Computed values

Q: What does r2SCAN+D3(BJ)-ATM give for Si substituting for P in P2S5 (space group C2/c) (1 in 8)?
A: The total spin moment per cell is 1 Bohr magnetons and the maximum local spin moment is 0.340 Bohr magnetons.

Q: What does r2SCAN meta-GGA give for Ti_Zr (site 1 of 2) in Zr₃N₂ (space group C2/m, monoclinic) (1 of 21 replaced)?
A: The substitution energy E_sub is 0.56 eV.

Task: estimate the r2SCAN+SOC result for In_Zn in ZnAg₄ (space group C2/m, monoclinic) (1 of 7 replaced).
Answer: electronic density of states near the Fermi level (within about 0.4 eV) 0.252 states/eV per atom

Q: What does r2SCAN meta-GGA give for CuBaN (space group P4₂/mmc, tetragonal)?
A: The unit-cell edge length a is 3.776 Å and the cell parameter along the c axis is 8.203 Å.

Q: What does AM05 give for a neutral Li interstitial in LaOH (space group R-3m) (24-atom cell, from the pure elements) (remark: doubtful: it includes the strain energy of another functional's geometry)?
A: The ΔEf is 0.72 eV.

Task: estimate the HSE06 hybrid DFT result for a neutral H interstitial in Zr7Te (space group Fm-3m) (32-atom cell, Zr-rich) (remark: doubtful: it includes the strain energy of another functional's geometry).
Answer: ΔEf -0.59 eV

Q: What does r2SCAN+D3(BJ)-ATM give for v_Se⁰ (site 4 of 4) in In₃ZnAsSe₄ (space group P1, triclinic) (36-atom host supercell, chemical potentials taken from the elemental phases) (remark: doubtful: it includes the strain energy of another functional's geometry)?
A: The ΔEf is 2.40 eV.

Q: What does HISS give for a (110)-oriented surface of HgCsBrI₂ (space group P2₁/m, monoclinic) (t_film = 10.2 Å)?
A: The calculated bandgap energy is 4.02 eV.